Within GGA-PBEsol, LaPd<sub>2</sub>SbP(1 0 0) in P4/nmm (film thickness 4.5 Å) is found to have a density of states within about 0.2 eV of the Fermi energy of 0.530 states/eV per atom.
ZnAl<sub>3</sub>(0 1 0) in C2/m (film thickness 5.6 Å) was studied in GGA-PBEsol, where its density of states within about 0.2 eV of the Fermi energy equals 0.463 states/eV per atom.
Within r2SCAN+D3(BJ), the (110) surface of C54 TiSi2 in Fddd (8.2 Å film) is found to have a density of states within about 0.2 eV of the Fermi energy of 0.539 states/eV per atom.
Within mTASK, TiPtCuAl in F-43m is found to have a density of states within about 0.2 eV of the Fermi energy of 0.338 states/eV per atom and an average electron speed at the Fermi level of 3.058 10⁵ m/s.
Within HSE06 hybrid DFT, SrIn<sub>8</sub> in I4/mmm is found to have a density of states within about 0.2 eV of the Fermi energy of 0.392 states/eV per atom.
The (001) surface of Rh2WO6 in P42/mnm (13.5 Å film) was studied in BLYP, where its density of states within about 0.2 eV of the Fermi energy equals 0.436 states/eV per atom.
Within r2SCAN+SOC, TiTaSi(1 0 1) in P4/nmm (film thickness 9.6 Å) is found to have a density of states within about 0.2 eV of the Fermi energy of 0.896 states/eV per atom.
ZrPdSi(10-10) in P-62m (film thickness 11.4 Å) was studied in r2SCAN meta-GGA, where its density of states within about 0.2 eV of the Fermi energy equals 0.569 states/eV per atom.
CaNbBi<sub>2</sub>O<sub>8</sub>(0 1 0) in Cmmm (film thickness 7.1 Å) was studied in HSE12, where its density of states within about 0.2 eV of the Fermi energy equals 0.138 states/eV per atom.
Ca<sub>3</sub>Ga<sub>2</sub>Ge<sub>2</sub>(0 1 0) in Immm (film thickness 4.4 Å) was studied in DFT-LDA, where its density of states within about 0.2 eV of the Fermi energy equals 0.896 states/eV per atom.
The (110) surface of NbW3Mo2 in Imma (6.1 Å film) was studied in GGA-PBEsol, where its density of states within about 0.2 eV of the Fermi energy equals 1.089 states/eV per atom.
Within GGA-PBEsol, TiMoN(1 0 0) in P4/nmm (film thickness 4.6 Å) is found to have a density of states within about 0.2 eV of the Fermi energy of 0.953 states/eV per atom.
Hf<sub>2</sub>Ti<sub>3</sub>CN<sub>4</sub> in I4mm was studied in r2SCAN meta-GGA, where its density of states within about 0.2 eV of the Fermi energy equals 0.372 states/eV per atom.
A (110) slab of WTiO<sub>4</sub> (film thickness ca. 7 Å, Miller indices {100} referred to the underlying tetragonal lattice) was studied in GGA-PBEsol, where its density of states within about 0.2 eV of the Fermi energy equals 0.335 states/eV per atom.
The (10-10) surface of Mg6AuBi2 in P-62m (13.2 Å film) was studied in SCAN+rVV10, where its density of states within about 0.2 eV of the Fermi energy equals 0.165 states/eV per atom.
A (110) slab of ScNi (thickness ≈ 9 Å, Pt substituted for the outermost Ni) was studied in BEEF-vdW, where its density of states within about 0.2 eV of the Fermi energy equals 0.681 states/eV per atom.
Within TASK, Cu<sub>5</sub>Al<sub>2</sub>Si(1 0 0) in I4/mmm (film thickness 9.4 Å) (remark: doubtful) is found to have a density of states within about 0.2 eV of the Fermi energy of 0.344 states/eV per atom.
The (100) surface of Y2AuSi2 in P4/mbm (10.2 Å film) was studied in DFT-LDA, where its density of states within about 0.2 eV of the Fermi energy equals 0.564 states/eV per atom.
The (110) surface of Cr3CN in Cmcm (10.5 Å film) was studied in DFT-LDA, where its density of states within about 0.2 eV of the Fermi energy equals 0.941 states/eV per atom.
Within SCAN+rVV10, CaZn<sub>3</sub>Ga(1 0 0) in I4mm (film thickness 8.3 Å) is found to have a density of states within about 0.2 eV of the Fermi energy of 0.380 states/eV per atom.
Within GGA-PBEsol, Sc<sub>4</sub>CNO<sub>2</sub> in I4/mmm is found to have a density of states within about 0.2 eV of the Fermi energy of 0.185 states/eV per atom, an arithmetic mean of the Voigt and Reuss shear moduli of 150.8 GPa, a Young's modulus (Voigt–Reuss–Hill average) of 360.0 GPa, a C11 of 401.4 GPa, a C12 of 91.02 GPa and a C13 of 85.28 GPa.
Within optB88-vdW, TaMo<sub>2</sub>CN<sub>2</sub>(11-20) in P-6m2 (film thickness 8.7 Å) is found to have a density of states within about 0.2 eV of the Fermi energy of 0.412 states/eV per atom.
Sc<sub>4</sub>RhPd<sub>2</sub>Au(10-10) in R-3m (film thickness 6.7 Å) was studied in HSE06 hybrid DFT, where its density of states within about 0.2 eV of the Fermi energy equals 0.542 states/eV per atom.
A (0001) slab of tricopper silicide (Cu<sub>3</sub>Si) (thickness ≈ 8 Å) was studied in DFT-LDA, where its density of states within about 0.2 eV of the Fermi energy equals 0.273 states/eV per atom.